Simulation summary

r2SCAN+rVV10 run on BaIn2Sb [P4mm] finished: nearest neighbours (In–Sb) = 3.11 Å, nearest neighbours (Ba–Sb) = 3.51 Å
r²SCAN run on tetragonal Nb5VW4 [P4/mmm, No. 123] finished: shear modulus = 63.3 GPa, Young's modulus = 172 GPa, Poisson ratio = 0.36, density = 12.4 g/cm³, hydrostatic bulk modulus = 207 GPa, universal anisotropy index = 0.60
r²SCAN run on trigonal Mn3Si2Se6 [P-31c, No. 163] finished: net magnetic moment = 0.45 μB/atom
r²SCAN run on Y5CS5 [C2/m] finished: plasma frequency = 2.91 eV, rms Fermi velocity = 6.04 ×10⁵ m/s, resistivity times mean free path = 35.7 ×10⁻¹⁶ Ω m², lowest plasma frequency = 2.63 eV, highest plasma frequency = 3.29 eV, resistivity times mean free path along best axis = 28.5 ×10⁻¹⁶ Ω m²
r²SCAN run on Sr2PdRhN2 [Pmmm] finished: interband ε2 (3 eV) = 5.9, interband ε2 (5 eV) = 3.9
r²SCAN run on SrPdCuSb2 [I-4m2] finished: width of hyperbolic range = 0.00 eV, mean interband ε2 from 800 to 2500 nm = 17
r2SCAN+rVV10 run on trigonal Ba2SrSb2 [P-3m1, No. 164] finished: nearest neighbours (Ba–Sb) = 3.41 Å, nearest neighbours (Sr–Sb) = 3.65 Å
r²SCAN run on tetragonal SrCuSn3 [I4mm, No. 107] finished: wavelength (dip in reflectance) = 690 nm, reflectance (dip in reflectance) = 58 %
r2SCAN+rVV10 run on orthorhombic K2SrInAs2 [Pmc21, No. 26] finished: absorption of a small sphere in water (400 to 700 nm) = 9.5 μm²/μm³, absorption of a small sphere in water (700 to 1350 nm) = 4.2 μm²/μm³
r²SCAN run on trigonal BaRuV2O8 [P-3, No. 147] finished: field gradient Vzz (Ba) = -8.50 ×10²¹ V/m², field gradient's asymmetry (Ba) = 0.21, quadrupole coupling size (Ba) = 48.5 MHz, highest NQR line (Ba) = 24.4 MHz, field gradient Vzz (Ru) = 15.2 ×10²¹ V/m², field gradient's asymmetry (Ru) = 0.16
r²SCAN run on monoclinic BaTm6Ge7O24 [P21/m, No. 11] (remark: 4f levels left out) finished: energy above hull = 17 meV/atom, density = 6.49 g/cm³
r²SCAN run on Pt2Cu5 [C2/c] finished: states at Fermi level with spin-orbit coupling = 0.34 per eV per atom, cohesive energy with spin-orbit coupling = 4.36 eV/atom
r²SCAN run on tetragonal Cu4Zn5 [I4/mmm, No. 139] finished: unscreened plasma energy of free electrons = 9.40 eV, least unscreened plasma energy over polarisations = 9.29 eV, lowest plasmon = 12.25 eV, plasmonic quality −ε1/ε2 at 633 nm = 0.82, sunlight absorbed by an opaque piece = 20 %, daylight through a 10 nm film = 27 %
r²SCAN run on trigonal NiPt2 [P-3m1, No. 164] finished: interband ε2 (3 eV) = 13, interband ε2 (5 eV) = 5.0
r²SCAN run on orthorhombic Ba2Pd5In4 [Fmmm, No. 69] finished: resistivity times mean free path along worst axis = 35.0 ×10⁻¹⁶ Ω m²
r²SCAN run on Pd4AgSb [C2/m] finished: mean Bader basin volume (Pd) = 16.1 Å³, mean Bader basin volume (Ag) = 15.3 Å³, mean Bader basin volume (Sb) = 17.3 Å³
r2SCAN+rVV10 run on BiF5 [I4/m] finished: mean Bader basin volume (Bi) = 11.7 Å³, mean Bader basin volume (F) = 14.5 Å³
r²SCAN run on orthorhombic LiTi3N4 [Cmmm, No. 65] finished: mean Bader charge (Li) = 0.88 e, mean Bader charge (Ti) = 1.99 e, mean Bader charge (N) = -1.71 e
r²SCAN run on Sc2Cr3Si4 [P21/c] finished: resistivity times mean free path along worst axis = 80.6 ×10⁻¹⁶ Ω m², spin polarisation of current = -67 %
r²SCAN run on Pd5Ag2Au4 [P-1] finished: volume = 16.2 Å³/atom
r2SCAN+rVV10 run on monoclinic KNaZnCl4 [P21/m, No. 11] finished: hole mass (along b) = 0.65 m_e, hole mass (at 11° from the normal to the bc plane) = 15 m_e, hole mass (at 11° from c) = 26 m_e
r²SCAN run on Ba2Pt4InSb3 [P-4m2] finished: width of hyperbolic range = 0.00 eV, mean interband ε2 from 800 to 2500 nm = 27
r2SCAN+U run on tetragonal Ce2NBr3 [I41/a, No. 88] finished: theoretical least direct gap = 1.85 eV
r2SCAN+rVV10 run on orthorhombic Rb2NaScBi2 [Ibam, No. 72] finished: electrons per atom (filled shells, Bi 6p) = 4.4, band centre from the valence band top (filled shells, Bi 6p) = -1.20 eV